The reaction Si-H* + HfCl4 → Si-HfCl3* + HCl (ligand exchange on a hydrogen-ended surface) on H-capped Si(110) surface, one H per top-layer Si atom (slab model with a 1.25 nm² lateral cell) was studied in transition-state theory on r2SCAN+rVV10 (remark: not checked against measurements), where its log10(k/s⁻¹) from the adsorbed state at 300 °C equals -5.2 and its log10(k/s⁻¹) from the adsorbed state at 400 °C equals -2.5.
Within transition-state theory on rev-vdW-DF2//r2SCAN+rVV10, the reaction AsH2C(CH3)3(g) → AsHC(CH3)3* + H* (dissociative adsorption; AsHC(CH3)3 goes to the Si atom and H to the Ge atom) at the two atoms of one dimer (bare Si and bare Ge) on clean Si(001)-2×1 (2.36 nm² cell) (remark: r2SCAN+rVV10 missed its lab check on barriers) is found to have a log10(k/s⁻¹) from the adsorbed state at 400 °C of 8.0, a log10(k/s⁻¹) from the adsorbed state at 600 °C of 9.1, a log10(k/s⁻¹) from the adsorbed state at 800 °C of 9.8 and a log10(k/s⁻¹) from the adsorbed state at 1000 °C of 10.3.
Within transition-state theory on rev-vdW-DF2//r2SCAN+rVV10, the reaction O-SiPh(OMe)2* + H2O → O-Si(OH)(OMe)2* + C6H6 (co-reactant's ligand exchange; following O-H* + SiPh(OMe)3 → O-SiPh(OMe)2* + MeOH; the grafted Si is bonded to one O of the surface) on α-cristobalite SiO2(101) with 4.9 single silanols per nm² (1.63 nm² cell) (remark: r2SCAN+rVV10 missed its lab check on barriers) is found to have a log10(k/s⁻¹) from the adsorbed state at 300 °C of -3.9 and a log10(k/s⁻¹) from the adsorbed state at 400 °C of -1.4.